| Crystal | Space group | System | Functional | Remark | Result |
|---|---|---|---|---|---|
| PtRhRuW | Pmmm, orthorhombic | - | PET-OMAD-S (machine-learned potential) | - | ΔEf -0.20 eV atom⁻¹ |
| Zn2MgO3 | I-4m2, tetragonal | - | DFT (PBEsol) | - | frequency of the lowest Γ-point optical mode (negative values denote imaginary frequencies) 113.0 cm^-1; average lattice thermal conductivity at 300 K 31.28 W/m·K; κL (⊥ c, 300 K) 34.66 W/m·K; directionally averaged lattice thermal conductivity at 300 K without isotope scattering 33.72 W/m·K |
| Sn2InNi3 | Cmmm, orthorhombic | - | r2SCAN+rVV10 | - | volume 16.8 Å³/atom |
| Rb4TeSe | P4/mmm | - | r2SCAN meta-GGA | doubtful | orientationally averaged effective hole mass (harmonic average) 2.729 m_0 |
| HgBa2O2Cl2 | C2/m, monoclinic | - | DFT (PBEsol) | without LO-TO splitting | highest phonon wavenumber at q = 0 (without LO–TO splitting) 597 cm^-1 |
| Ag4TeS7 | P1, triclinic | ε_biax = +3.6% in the (001) plane, all other strains zero | r2SCAN meta-GGA | - | E_strained − E_unstrained 13.08 meV atom⁻¹; direction-averaged in-plane stress σip (positive for tension) 2.235 GPa |
| Ga2AlPt9 | P-3m1, trigonal | - | mBEEF | - | theoretical electronic band gap 0.00 eV |
| RhAlLi2O4 | P2/m, monoclinic | - | DFT (PBEsol) | - | arithmetic mean of the Voigt and Reuss shear moduli 78.48 GPa; Young's modulus (Voigt–Reuss–Hill average) 198.4 GPa; VRH Poisson's ratio 0.264; polycrystalline P-wave velocity 7.027 km s⁻¹; transverse acoustic velocity vT in polycrystalline form 3.980 km s⁻¹ |
| Pb2Mg2PAs3 | C2, monoclinic | - | PET-OMAD-S (machine-learned potential) | - | arithmetic mean of the Voigt and Reuss shear moduli 17.16 GPa; Young's modulus (Voigt–Reuss–Hill average) 45.63 GPa; highest Γ-point phonon frequency of the simulation cell 335.2 cm^-1; VRH Poisson's ratio 0.329; polycrystalline P-wave velocity 3.573 km s⁻¹; transverse acoustic velocity vT in polycrystalline form 1.803 km s⁻¹ |
| Cu2SOH2 | Pmn2_1, orthorhombic | - | MACE-MPA-0+D3(BJ) (machine-learned potential) | doubtful: it relaxed to a cell whose proportions differ from the given one's by over 8% | volume 12.5 Å³/atom |
| Ni4Pd3Cu | R-3m, rhombohedral | - | r2SCAN meta-GGA | - | volumetric mass density 10.15 g/cc; ⟨dNN⟩ 2.599 Å; cell length a 5.256 Å; c-axis lattice parameter 12.66 Å; mean separation ⟨d⟩ between palladium and its 12 closest neighbors 2.614 Å; mean separation ⟨d⟩ between copper and its 12 closest neighbors 2.614 Å |
| chalcopyrite GaInSb2 | - | - | r2SCAN meta-GGA | - | volume 31.9 Å³/atom |